crystal  space group  theory  result
Cd6OS5  P-4m2  r²SCAN+rVV10  compression modulus 69 GPa
Fm-3m K2Te(110) on P-43m Cu3NbSe4(110)  -  r²SCAN+rVV10  work of separation 1.00 J m-2; minimum distance across the interface d_min 2.48 Å; interface dipole Δ -0.785 eV